Computed values

F⁻-promoted Si–O bond hydrolysis of the SiO2 cluster model Si(OSiH3)2F-OSiH3 in water, extra explicit waters: 3, etchant: 1 M, mechanism: associative / r²SCAN-D4/SMD//B3LYP-D4 (remark: this method missed its lab check) / Gibbs energy of the reactant complex relative to the separated reactants (25 °C) 17.0 kJ/mol / Gibbs energy of the first transition state relative to the separated reactants (Si-O forms, 25 °C) 44.2 kJ/mol / Gibbs energy of the first intermediate relative to the separated reactants (adduct, 25 °C) 29.3 kJ/mol / Gibbs energy of the second transition state relative to the separated reactants (2 H transfers, 25 °C) 33.7 kJ/mol / Gibbs energy of the second intermediate relative to the separated reactants (adduct, 25 °C) 29.3 kJ/mol / Gibbs energy of the third transition state relative to the separated reactants (Si-O breaks and H transfer, 25 °C) 40.6 kJ/mol
aqueous cleavage of the Zn-O bond of Zn(OH)(H2O)2-OGa(OH)2(H2O) (a cluster model of an oxide of In, Ga, Zn or Sn, such as IGZO or ITO) by water, hydrolysis in pure water, 3 additional explicit water molecules / LC-ωPBE-D3(BJ)/SMD//B3LYP-D4 (remark: this method missed its lab check; the change with temperature is unreliable; the metal has fewer neighbors than in many solids, so may react far more easily than its film; the metal may hold too few waters; ωB97M-V's barriers on metals are below measured ones; forms with a further bridge, which can be much lower, were left out) / log10 of the Eyring rate per bond in s⁻¹ (80 °C, in pure water) 6.8 / log10 of the Eyring rate per bond in s⁻¹ (160 °C, in pure water) 6.2
polar orthorhombic (Pca21) Hf0.5Zr0.5O2 with Y on 6.25% of the cation sites, Ge on 3.12% of the cation sites and compensating vacancies on 1.56% of the O sites, stress-free, one quasi-random Zr15Hf14Y2GeO63 cell, uniform polarization reversal with oxygen crossing the cation planes, through Pbcm / r2SCAN meta-GGA (remark: not checked against measurements) / switching barrier 152.9 meV per formula unit / energy of the reversed state relative to the start, with the dopants left in place 9.3 meV per formula unit / spontaneous polarization (half the charge switched along c) 70.5 μC/cm²
oxygen vacancy with incorporated fluorine near the interface between amorphous Al2O3 and the amorphous SiO2 beneath it, in the amorphous Al2O3, 0.6 Å away from interface 1 / HSE06 hybrid DFT (remark: one site in one model) / net spin moment (charge state 0) 1 μB / length of the F atom's shortest bond, to Si (charge state 0) 1.629 Å / intrinsic atomic orbital (IAO) charge of the F atom (charge state 0) -0.46 e / largest Hirshfeld spin of one atom, on Al (charge state 0) 0.32 μB
α-cristobalite SiO2(101) at a surface fluorine density of 4.9 nm⁻², etch step (*O)SiF3 + *Si-F → *O-*Si + SiF4(g) (SiF4 leaving, with a neighbour's F; once the site has reacted with 2 HF), 1.63 nm² surface cell / transition-state theory on ωB97M-V//r²SCAN+rVV10 with a CCSD(T) cluster correction (remark: r2SCAN+rVV10 missed its lab check on barriers; a lower path may exist) / log10 of the rate constant of crossing the barrier in s⁻¹ (25 °C) -41.6 / log10 of the rate constant of crossing the barrier in s⁻¹ (250 °C) -18.6 / log10 of the rate constant of crossing the barrier in s⁻¹ (600 °C) -6.4
the gas-phase dissociation SnCl2(NMe3)⁺ → SnCl2 + NMe3⁺ / ωB97M-V//ωB97X-D3(BJ) (remark: not checked against measurements) / dissociation energy at 0 K 0.54 eV
SiO2 on Si(110) (model 2), O atom (bonded to 2 Si at 1.61 to 1.68 Å with an angle of 152°; 3.5 Å from the defect's centre; at the interface) at a Si dangling bond (backed by three Si, a centre of the Pb family) (charge -1; 0.9 Å into the Si from the interface) in a stack / HSE06 ΔSCF (remark: atoms' shifts narrowly missed their lab check; one small model of the interface) / core-level O 1s binding-energy shift (relative to the mean line inside the amorphous SiO2 without the defect) -1.55 eV
amorphous phase of In-Ga-Zn-O with 5:1:3 cation stoichiometry, Zn atom (bonded to 4 O; to 5 O without the defect; 3.29 Å from the defect) at interstitial H (charge -1; as a hydroxyl; nearest metals Ga at 2.4 Å, Ga at 2.6 Å, Zn at 2.6 Å, In at 2.7 Å and In at 2.8 Å) / HSE06 on r²SCAN geometries (remark: such values missed their lab check; a learned potential made the glass; it may ionize in a larger cell; metals trap two of the electrons, and in HSE06 such forms are almost never as stable as charge +1; includes a lasting rearrangement of the glass) / quadrupole coupling C_Q of ⁶⁷Zn -16.0 MHz
chain-C6(ad) → 2 CCC(ad) on molybdenum (110), chain-C6: a chain of bare carbon atoms / harmonic transition-state theory on rev-vdW-DF2 (remark: this method missed its lab check on barriers) / log10 of the forward rate constant in s⁻¹ (200 °C) -0.3 / log10 of the forward rate constant in s⁻¹ (300 °C) 2.1 / log10 of the forward rate constant in s⁻¹ (400 °C) 3.8 / log10 of the backward rate constant in s⁻¹ (300 °C, per site at unit coverages) 0.6
Nb2CP (space group P63/mmc), r2SCAN structure / r²SCAN + Boltzmann transport with a constant mean free path (remark: this method missed its lab check) / apparent carrier density from the size of the mean Hall coefficient at 295 K 5.16 ×10²² cm⁻³ / Hall mobility at 295 K per nm of mean free path 0.973 cm²/(V s)
vapor-phase conversion of WCl5 to W(N(CH3)2)Cl4 by protonolysis with HN(CH3)2 (byproduct HCl) / PBE0-D3(BJ)//ωB97X-D3(BJ) (remark: the same calculation in ωB97M-V missed its lab check on activation energies; strong spin-orbit coupling is left out) / activation enthalpy at 298 K (from separated reactants, doublet path) 8.9 kJ/mol
amorphous HfO2 with 6.7 OH per nm², reaction GeH4 → GeH3* + H* (with the H going to the surface's O), 1.19 nm² cell, gas at 10 Pa / transition-state theory on ωB97M-V//r²SCAN+rVV10 (remark: r2SCAN+rVV10 missed its lab check on sticking probabilities; one patch of a glass that a learned potential made; other bonds change too; with estimated vibrations) / log10 of the rate constant of the reaction from the adsorbed state in s⁻¹ (250 °C) 0.1
amorphous InGaZnO4 with a low mass density of 5.24 g cm⁻³, O atom (bonded to 2 In, 1 Ga and 1 Zn at 1.85 to 2.37 Å), quenched structure 7, no defects / r2SCAN meta-GGA (remark: such values missed their lab check; a learned potential made the glass) / quadrupole coupling C_Q of ¹⁷O 2.85 MHz / field-gradient asymmetry η 0.55
HF-aided reaction of Si(OH)3-N(SiH3)2 (SiN cluster model) with liquid water to break the Si-N bond, extra explicit waters: 3, etchant: 1 M, mechanism: associative / LC-ωPBE-D3(BJ)/SMD//B3LYP-D4 (remark: this method missed its lab check; in ωB97M-V/SMD it lies below a neighboring minimum, so is no barrier from that side) / Gibbs energy of the second transition state relative to the separated reactants (Si-N breaks and H transfer, 25 °C) 56.0 kJ/mol
CH3CH(CH3)NCCHNC(CH)CH3(a) → CH3CH(CH3)NCCHNC(C)CH3(a) + H(a) on CoAl(110)-Al/Co / harmonic transition-state theory on rev-vdW-DF2 (remark: this method missed its lab check on barriers) / log10 of the backward rate constant in s⁻¹ (300 °C, per site at unit coverages) 6.0
Y-doped rutile TiO2 with 2 Y replacing Ti and 1 O vacancy per 8 formula units, most stable configuration found, fully relaxed cell, orthorhombic Imm2 / r²SCAN+rVV10 (remark: not checked against measurements) / mean bond length of Ti 1.905 Å / shortest bond of Ti 1.763 Å / effective coordination number of Ti 4.9 / largest displacement of Ti from its ideal site 0.45 Å / mean bond length of Y 2.239 Å / shortest bond of Y 2.201 Å
amorphous phase of In-Ga-Zn-O with 10:1:1 cation stoichiometry, O atom (bonded to 4 In; 2.61 Å from the defect) at an O vacancy holding two H (charge 0; as two H on metals; the missing O was bonded to 4 In; nearest metals In at 2.1 Å, In at 2.2 Å, In at 2.3 Å, In at 2.3 Å and In at 3.4 Å) / LAK on r²SCAN geometries (remark: such values missed their lab check; a learned potential made the glass; the sign means little, as η is near 1) / quadrupole coupling C_Q of ¹⁷O -2.17 MHz
amorphous oxide of In and Ga in the atomic ratio 1:1, In atom (neighbours O at 2.08, 2.14, 2.26, 2.33 and 2.41 Å; H at 1.78 Å; nearest metal Ga at 2.92 Å; 1.78 Å from the defect) at interstitial H (charge -1; as H on metal; nearest metals In at 1.8 Å, Ga at 2.1 Å, In at 2.3 Å, Ga at 3.3 Å and In at 3.4 Å) / r2SCAN meta-GGA (remark: not checked against measurements; a learned potential made the glass; usually not the lowest form at this charge; without the cell's charged background, about 0.2 eV higher per unit of positive charge; with the core hole its sign may differ) / initial-state In 1s binding-energy shift (relative to its element's mean in the defect-free film) -0.24 eV / initial-state In 1s binding-energy shift (relative to the same atom without the defect) -0.63 eV
gaseous RuCpEt, name: (cyclopentadienyl)(ethyl)ruthenium / r²SCAN-D4//ωB97X-D3(BJ) (remark: not checked against measurements) / vertical ionization energy 6.67 eV / adiabatic ionization energy 6.40 eV / vertical electron affinity 0.24 eV / adiabatic electron affinity 0.50 eV / anion vertical detachment energy 0.64 eV
gaseous C2HF5, name: pentafluoroethane / ωB97M-V//ωB97X-D3(BJ) (remark: the ion is at best metastable) / C 2p share of the extra electron's orbital in the much stretched anion 54 % / F 2p share of the extra electron's orbital in the much stretched anion 37 % / share of the extra electron's orbital in the much stretched anion that lies outside the free atoms' occupied shells 4 % / root-mean-square radius of the extra electron's orbital in the much stretched anion 1.5 Å
conversion of adsorbed N2H4 and adsorbed chlorine into adsorbed NH2NH and adsorbed HCl on Ir(111) / RPBE//rev-vdW-DF2 (remark: a lower minimum lies just before the saddle) / activation barrier from the separately adsorbed reactants 0.78 eV
the gas-phase dissociation SbOF⁻ → SbF + O⁻ / ωB97M-V//ωB97X-D3(BJ) (remark: not checked against measurements) / dissociation energy at 0 K 4.79 eV
Ta on Ti's site in amorphous TiN, mean over sites / RPBE on r²SCAN geometries (remark: not checked against measurements; a learned potential made the glass) / substitution energy (against bulk Ta and bulk Ti) 0.98 eV
ML α-In2Se3, at +2% biaxial strain, in a form with sixfold metals and the middle anion centred (AbCaB), on the polar form's lattice / DFT-LDA (remark: not checked against measurements) / energy relative to the polar form 122.34 meV per 5-atom cell
amorphous phase of In-Ga-Zn-O with 1:1:2 cation stoichiometry, O atom (bonded to 2 In, 1 Ga and 1 Zn; 2.63 Å from the defect) at an O vacancy (charge +2; the missing O was bonded to 1 In, 1 Ga and 2 Zn; nearest metals Zn at 1.7 Å, In at 2.3 Å, Ga at 2.5 Å, Zn at 3.1 Å and Zn at 3.3 Å) / HSE06 on r²SCAN geometries (remark: such values missed their lab check; a learned potential made the glass; includes a lasting rearrangement of the glass) / quadrupole coupling C_Q of ¹⁷O 4.40 MHz
additional H atom in a-WN, in one cell, at the highest saddle of the easiest endless path, with nearby atoms W 1.76, W 1.79, W 1.84, N 2.00 Å away, without zero-point energy / RPBE on rescaled r²SCAN geometries (remark: not checked against measurements; for H in metallic glasses such barriers are mostly above the measured ones; a learned potential made the glass) / activation energy of permeation (per atom, from H2 gas) 1.58 eV / activation energy of diffusion 1.64 eV
gas-phase reaction e + AlF2(NH2) → NH2⁺ + AlF2 + 2e / B2GP-PLYP-D3(BJ)//ωB97X-D3(BJ) (remark: not checked against measurements) / thermochemical threshold energy at 0 K 15.65 eV
gaseous ZnF(acac), name: (acetylacetonato)fluorozinc / binary-encounter-Bethe (BEB) theory on Hartree-Fock orbitals with an ωB97M-V threshold (remark: not checked against measurements) / total electron-impact ionization cross section at 70 eV 15.5 Å² / total electron-impact ionization cross section at 100 eV 16.0 Å² / total electron-impact ionization cross section at 200 eV 13.9 Å² / total electron-impact ionization cross section at 500 eV 8.89 Å² / total electron-impact ionization cross section at 1000 eV 5.62 Å²
splitting of chemisorbed SiCl2I2 into adsorbed SiClI2 and a chlorine adatom on Si-terminated TaSi2(10-12) / optB88-vdW//rev-vdW-DF2 (remark: not checked against measurements) / reaction energy (each species adsorbed separately) -1.31 eV
bare W(110), bis(acetylacetonato)dicarbonylruthenium adsorbed, 1.48 nm² cell / rev-vdW-DF2//r²SCAN+rVV10 (remark: this method missed its lab check on desorption; crowded by its periodic images; the adsorbed molecule has a nearly broken bond) / molecular adsorption energy (negative if bound) -5.14 eV
Ru (space group P63/mmc), cleavage through a sheet of P on Ru sites in the (0001) plane, 3.95 P per nm² or 1 per 4 primitive cells of the plane, neutral cell, cut between atomic planes 2.13 Å apart / r2SCAN meta-GGA (remark: not checked against measurements) / change in the rigid work of separation per P atom (from the pure crystal's) -1.83 eV / peak traction (in rigid separation) 32.9 GPa / relative change in the peak traction (from the pure crystal's) -16.9 %
gas-phase reaction ZrCl3(StBu) → ZrCl3(SH) + Me2C=CH2 / PBE0-D3(BJ) (remark: not checked against measurements) / activation enthalpy at 298 K (one step) 153.6 kJ/mol / activation entropy at 298 K and 1 bar (one step) 21 J/(mol K)